crystal & symmetry & case & theory & remark & surface energy [J/m2] \\
\hline
Cu$_{2}$ZnGeSeS$_{3}$ & Cm, no. 8 & (001)-oriented surface & r2SCAN & - & 0.46 \\
ZnMn2O4 & I41/amd & (001) surface & r2SCAN & - & 0.85 \\
SrPd2Sn4 & Cmcm & (201) surface & r2SCAN+rVV10 & - & 0.94 \\
Pb2Sb2O7 & Ima2 & (001) surface & r2SCAN & may be polar & 1.04 \\